DFT results

HfZrTa4Mo2C6 (space group Pm), +0.75% biaxial strain in the (010) plane
functional: r²SCAN
mean atomic volume: 12.6 Å³/atom

PbSi<sub>6</sub>CGe<sub>6</sub> (space group R3m, No. 160)
functional: PBEsol
mean atomic volume: 20.8 Å³/atom

ordered ScAs<sub>0.5</sub>Sb<sub>0.5</sub> (space group R-3m, No. 166), -0.75% equibiaxial strain in (10-10)
functional: mBEEF
mean atomic volume: 22.6 Å³/atom

intermetallic HfPd<sub>2</sub>In (space group P4/mmm, No. 123), +1.5% [100] uniaxial strain
functional: HSEsol
electronic density of states near the Fermi level (within about 0.2 eV): 0.350 states/eV per atom
average v<sub>F</sub>: 5.339 10⁵ m/s
strain energy: 0.618 meV atom⁻¹
uniaxial tensile stress (negative in compression): 1.053 GPa